First-principles data

Q: What does LDA give for Hg1 N3 O6 Tl1 (R3, rhombohedral)?
A: The theoretical lowest direct bandgap is 1.756 eV.

Task: estimate the vdW-DF-cx result for YGe3O6H3 (R3m) (on the lattice of ScGe3O6H3).
Answer: theoretical lowest direct bandgap 2.261 eV

Q: What does HSE12s give for C2MgN2Se2 (P21/c)?
A: The theoretical lowest direct bandgap is 4.459 eV.

Task: estimate the HSE result for Ba$_2$CdS$_3$ (Pnma).
Answer: theoretical lowest direct bandgap 3.122 eV